Calculated properties

Calculations on Sn$_2$HgMgAs$_4$ (space group I-4, no. 82) with PBEsol+D3 (remark: doubtful: it includes the strain energy of another functional's geometry) yield a formation energy of -0.14 eV/atom.
Calculations on Al$_3$P$_2$As (space group C2/c, no. 15) with DFT-PBEsol yield a formation energy of -0.32 eV/atom.
Calculations on InCsTe (space group Cmcm, no. 63) with DFT-PBEsol yield a formation energy of -0.66 eV/atom.
With vdW-DF3-opt1, we obtain for H8N2ClF (space group F-43m) a formation energy of -0.79 eV/atom.
Calculations on PbAl2S4 (space group I422) with DFT-PBEsol yield a formation energy of -0.95 eV/atom.
Calculations on Ir2PtGa3 (space group P4/mmm) with DFT-r2SCAN yield a formation energy of -0.44 eV/atom.
With PET-OMat-S (machine-learned potential), we obtain for La$_2$N (space group P6$_3$mc, no. 186) a formation energy of -0.91 eV/atom.
With RPA@r2SCAN, we obtain for VAlO$_4$ (space group Cmcm, no. 63) a formation energy of -2.75 eV/atom.
With DFT-r2SCAN, we obtain for LuLa$_5$As$_6$ (space group C2/m, no. 12) a formation energy of -1.81 eV/atom.
With DFT-PBEsol, we obtain for ZnCd$_5$S$_3$Te$_3$ (space group Cm, no. 8) a formation energy of -0.50 eV/atom.
Calculations on Mn$_3$Fe$_7$ (space group P3m1, no. 156) with DFT-PBEsol yield a formation energy of -0.02 eV/atom.
With MACE-MPA-0 (machine-learned potential), we obtain for Cr$_5$Sc (space group C2/m, no. 12) a formation energy of 0.23 eV/atom.
With DFT-r2SCAN, we obtain for InAg$_2$AsSe$_4$ (space group I-4, no. 82) a formation energy of -0.23 eV/atom.
Calculations on PtU$_2$C$_2$ (space group I4/mmm, no. 139) with DFT (LDA) yield a formation energy of -0.22 eV/atom.
Calculations on NiAlCl6 (space group C2/m) with rev-vdW-DF2 yield a formation energy of -1.18 eV/atom.
Calculations on AgY$_5$Se$_8$ (space group I-4, no. 82) with DFT-r2SCAN yield a formation energy of -1.92 eV/atom.
With rev-vdW-DF2, we obtain for ZnAg$_2$BaSb (space group Imm2, no. 44) (remark: doubtful: it includes the strain energy of another functional's geometry) a formation energy of -0.35 eV/atom.
With DFT-PBEsol, we obtain for CuIrWTi (space group Pm, no. 6) a formation energy of -0.15 eV/atom.
With PET-MAD-S 1.6 (machine-learned potential), we obtain for CaSrPb$_2$Te$_4$ (space group P2/m, no. 10) a formation energy of -1.22 eV/atom.
With DFT (LDA), we obtain for NbNi2Si (space group Fm-3m) a formation energy of -0.42 eV/atom.
With DFT-HSE06, we obtain for SnNa$_2$MgS$_4$ (space group I-4, no. 82) (remark: doubtful: it relaxed to a cell whose proportions differ from the given one's by over 8%) a formation energy of -1.10 eV/atom.
With mBEEF, we obtain for Ta$_8$Si (space group I4/mmm, no. 139) a formation energy of -0.06 eV/atom.
Calculations on V$_2$MoC (space group Cmcm, no. 63) with rev-vdW-DF2 yield a formation energy of -0.31 eV/atom.
With AM05, we obtain for Ca2MgHgAs4 (space group I-4m2) (remark: doubtful: it includes the strain energy of another functional's geometry) a formation energy of -0.73 eV/atom.